Calculated properties

With PET-OMAD-S+D3(BJ) (machine-learned potential), we obtain for beta-indium(II) selenide a shear modulus (Hill average) of 13.60 GPa, a Young's modulus (Hill average) of 35.93 GPa, an elastic constant C11 of 63.94 GPa, an elastic constant C12 of 24.60 GPa, an elastic constant C13 of 17.12 GPa and an elastic constant C33 of 56.65 GPa.